Computed values

HSE06 on r²SCAN geometries gives As on Si's site at the Frank partial of interstitial type in Si (space group Fd-3m) (Burgers vector 1/3⟨111⟩, line along ⟨110⟩, fault plane (111), core structure: 5/7 ring, with every atom fourfold, one defect per 15.4 Å of line) (remark: the same calculation in r2SCAN missed its lab check) a dislocation binding energy of the defect with charge +1, positive if attractive of 0.33 eV.